RPA+ on r²SCAN's orbitals predicts that Ge migration by the interstitial mechanism in ZrO2 (monoclinic, charge 0) (remark: this method missed its lab check) has a migration energy within the (1 0 0) plane of 2.70 eV.
r2SCAN gives interstitial Au (Au_i) diffusion in rutile titanium dioxide (3+ charge state) (remark: The test that the top is a first-order saddle didn't settle) a migration barrier Em in the [0 0 1] direction of 0.87 eV and an upper bound for the barrier height of long-range 3-D migration of 1.12 eV.